We ran HSE06 hybrid DFT on Na on the In site (NaIn) in bixbyite In2O3 in Ia-3 (net charge -1, electron spin 1/2, host In site with 6 bonds to O averaging 2.18 Å, symmetry close to C1) (remark: this charge is never the stable one) and found that its summed spin population Σρ(In) is -0.03 electrons, its summed spin population Σρ(Na) is 0.00 electrons and its summed spin population Σρ(O) is 1.02 electrons.

We ran DD-PBE0 on HSE06 geometries on O on the P site (OP) in zincblende InP in F-43m (q = 0, S = 1/2, approximately Td symmetry) and found that its summed spin population Σρ(In) is 0.47 electrons, its summed spin population Σρ(O) is 0.09 electrons and its summed spin population Σρ(P) is 0.43 electrons.